non-polar orthorhombic (Pbcn) HfO2 with Sc on 3.12% of the cation sites and Ta on 3.12% of the cation sites, stress-free, one quasi-random Hf30ScTaO64 cell
functional: HSE06 on r²SCAN+rVV10 geometries
remark: not checked against measurements
calculated Eg (counting any defect levels): 6.0 eV

diamond cubic Si (Fd-3m), Ge on Si's site next to N on Si's site, in its lowest form at each charge
functional: hybrid DFT (HSE06)
algebraically smallest eigenvalue of Pij, the elastic dipole tensor, in the 0 charge state (positive if the crystal expands): -16.0 eV
median of the three elastic dipole tensor eigenvalues for the defect with charge 0 (positive when the crystal tends to expand): -16.0 eV
largest eigenvalue of the defect force-dipole tensor at charge 0 (positive when the defect expands the lattice): 0.2 eV

atomic H adsorbed on α-cristobalite SiO2(101) with 4.9 NH2 per nm², at an adsorbate coverage of 0.61 per square nanometre
functional: RPBE-D3//r²SCAN+rVV10
remark: not checked against measurements; the surface is metastable, as it has a lower form
adsorption energy, defined as E(adsorbate/surface) − E(surface) − E(free adsorbate): -0.12 eV
E_ads (vs. ½ H2): 2.17 eV

nitrogen substituting for oxygen in amorphous InGaZnO4 with a low density of 5.53 g/cm³, fourfold O site in the pristine host, with Ga at 1.90 Å, Zn at 2.02 and 2.12 Å, and In at 2.11 Å
functional: DD-PBE0
remark: a learned potential made the glass; not checked against measurements, and a related check on crystals missed; one site in one model
reaction energy for filling the oxygen vacancy with ½N2 (charge state 0 → -1, Fermi level at the CBM, negative if favorable): -0.20 eV
reaction energy for filling the oxygen vacancy with ½N2 (charge state +2 → -1, Fermi level at the CBM, negative if favorable): -0.93 eV

an isolated pair of neutral Sb and W atoms, lowest electronic state found, relative to the separate atoms
functional: scalar-relativistic ωB97M-V
remark: not checked against measurements; lacks spin-orbit coupling, which matters here
E_int at R = 1.8 Å: 8.007 eV
E_int at R = 2 Å: 1.190 eV
E_int at R = 2.2 Å: -1.525 eV
E_int at R = 2.4 Å: -2.341 eV

Sc-substituted wurtzite GaN (50% cation-site substitution), (0001) film, in-plane biaxial strain 0%, a single quasi-random Ga24Sc24N48 configuration
functional: DFT (r2SCAN)
remark: not checked against measurements
clamped static relative permittivity perpendicular to the c axis: 11.15
low-frequency dielectric constant for E ∥ c, clamped cell: 15.33

α-diboron trioxide
functional: rev-vdW-DF2
remark: has imaginary modes
ω_max (no LO–TO splitting): 1466 1/cm
zero-point energy: 0.129 eV atom⁻¹
molar vibrational entropy at 298 K (per mole of formula units): 56.8 J/(mol K)

two-atom system of uncharged Cl and Pb in free space, lowest-energy state found, zero impact parameter, as a function of c.m. collision energy
functional: scalar-relativistic ωB97M-V
remark: not checked against measurements; lacks spin-orbit coupling, which matters here
closest-approach distance at 1 eV: 1.864 angstrom
closest-approach distance at 3 eV: 1.793 angstrom
closest-approach distance at 10 eV: 1.636 angstrom
closest-approach distance at 30 eV: 1.417 angstrom
closest-approach distance at 100 eV: 1.125 angstrom